Q: What does scalar-relativistic ωB97M-V give for the isolated neutral O–Zr diatomic system (lowest electronic state found, relative to the separate atoms) (remark: not checked against measurements)?
A: The interaction energy at a separation of 1 Å is 36.12 eV, the interaction energy at a separation of 1.1 Å is 17.93 eV, the interaction energy at a separation of 1.2 Å is 7.013 eV, the interaction energy at a separation of 1.3 Å is 0.146 eV, the interaction energy at a separation of 1.4 Å is -3.987 eV and the interaction energy at a separation of 1.5 Å is -6.329 eV.

Task: estimate the PBEsol ΔSCF on r2SCAN+rVV10 geometries result for a Ti atom (in Cl2HOTi; bonded to O and 2 Cl, and to 2 O of the surface) of the adsorbed product of the step O-TiCl3* + H2O → O-TiCl2(OH)* + HCl (earlier: TiCl4 binds at O-H and loses Cl as HCl) on hydroxylated anatase TiO2(001) slab with 4.7 terminally bound OH per nm² of surface (coverage 0.78 per nm²) (remark: its lab check passed, but had no case like this; the real surface's full reconstruction is left out; its calibration, in a metal, may not carry over; the product may have lower forms; less sure, as electrons probably drifted into a level that the hole pulls down; less sure for a transition metal in a compound).
Answer: Ti 2p3/2 core-level binding energy (CLBE, from the surface's pre-adsorption vacuum level, aligned to one measured peak) 463.04 eV

Q: What does r2SCAN+rVV10 give for the etch step CH3F(g) → CH3 (on 1 Si) + F (on 1 Si) (CH3F breaking its C-F bond) on bare Si(100), with buckled dimers (p(2×2)) (1.18 nm² cell)?
A: The F-C separation at the saddle point (bond broken in the reaction) is 1.68 angstrom and the lower bound on ν‡, the imaginary frequency at the saddle point is 446 1/cm.

Task: estimate the DD-RSH-CAM result for a phosphorus substitutional on nitrogen in AlN.
Answer: (+1/+2) CTL above the VBM 1.16 eV, (+1/+2) CTL below the CBM 5.24 eV, (0/+1) CTL above the VBM 1.48 eV and (0/+1) CTL below the CBM 4.91 eV

Task: estimate the HSE06 on r2SCAN geometries result for an In atom (bonded to 6 O; 2.72 Å from the defect) at interstitial H (charge -1; as a hydroxyl; nearest metals Ga at 2.5 Å, In at 2.6 Å, Ga at 2.7 Å, In at 2.7 Å and In at 3.5 Å) in indium gallium oxide (amorphous, 1 In per 2 Ga) (remark: such values missed their lab check, which had only other elements; a learned potential made the glass; metals trap two of the electrons, and in HSE06 such forms are almost never as stable as charge +1; includes a lasting rearrangement of the glass).
Answer: nuclear quadrupole interaction constant C_Q(¹¹⁵In) -182 MHz

Task: estimate the r2SCAN on r2SCAN+rVV10 geometries result for an Al atom (bonded to 3 H and N) of gaseous (ethyldimethylamine)trihydridoaluminium (AlH3(NEtMe2)) (isolated molecule).
Answer: Bader charge on Al in the ground state 2.21 e and QTAIM charge of Al in the presence of the core hole, including the hole's charge 2.20 e

Task: estimate the r2SCAN ΔSCF on r2SCAN+rVV10 geometries result for a surface Mo atom (bonded to 10 Mo, and to 2 C and Co of the adsorbate; 0.1 Å below the adsorbate-free surface's top heavy atom) beside intact adsorbed CoCp(CO)2 on clean Mo(110) (coverage 0.89 per nm²) (remark: its lab check passed, but had no case like this).
Answer: Fermi-referenced Mo 3d5/2 XPS binding energy calibrated to a single measured peak 227.48 eV, E_B(Mo 3d5/2) − E_B(substrate Mo 3d5/2) -0.41 eV, initial-state contribution to the substrate-referenced molybdenum 3d5/2 binding-energy shift -0.42 eV and Mo 3d5/2 core-level shift from the substrate line (final-state part only) 0.01 eV

Q: What does rev-vdW-DF2//r2SCAN+rVV10 give for the reaction OH* + CF3C2H4SH → C3H4F3S* + H2O on amorphous SiO2 surface with an OH density of 4.1 nm⁻² (1.45 nm² cell) (remark: not checked against measurements; one patch of a glass that a learned potential made; the slab has a lower form)?
A: The energy of the adsorbed products relative to the separated reactants is 0.27 eV, the energy of the separated products relative to the separated reactants is 0.34 eV and the energy cost of desorbing the volatile by-product is 0.07 eV.

Q: What does HSE06 on r2SCAN+rVV10 geometries give for ZnO:Ca (33.3 cat%), layered hexagonal structure with the layers fixed flat (stress-free, one quasi-random Zn32Ca16O48 cell) (remark: this method missed its lab check)?
A: The theoretical energy band gap (counting any defect levels) is 3.24 eV.

Task: estimate the hybrid DFT (HSE06) result for a carbon-site vacancy adjacent to a silicon-site vacancy in zinc blende SiC (3C polytype, charge +1, spin 3/2, about C3v symmetry, nucleus: C with 4 Si at 1.88 to 1.89 Å, 2.92 Å from the atom with the most spin, mean of 3 alike) (remark: a state with opposed spins is lower; not HSE06's ground state).
Answer: ¹³C isotropic hyperfine parameter a_iso 5.96 MHz, ¹³C anisotropic hyperfine parameter b (A∥ = a + 2b) 1.54 MHz, local spin population from Voronoi analysis 0.041 electrons, integrated s spin density inside the atomic PAW sphere 0.003 electrons and spin-up minus spin-down p occupation in the atom's PAW sphere 0.023 electrons

Q: What does PBE0-D3(BJ) give for gaseous WO2(OH)2?
A: The total dipole moment is 3.03 D, the highest occupied molecular orbital (HOMO) energy is -8.99 eV, the theoretical energy difference between the LUMO and the HOMO is 7.45 eV, the zero-point vibrational correction is 87.0 kJ mol⁻¹, the standard-state entropy at 298 K is 343 J/(mol K) and the harmonic IR peak position of the most intense band is 3913 1/cm.

Q: What does rev-vdW-DF2 give for an adlayer of chd on Ru(10-15) (1.35 nm² cell, chd: 1,3-cyclohexadiene) (remark: not checked against measurements; at best metastable in rev-vdW-DF2)?
A: The E_ads per adsorbate at 2.2 nm⁻² (average, negative = bound) is -2.63 eV.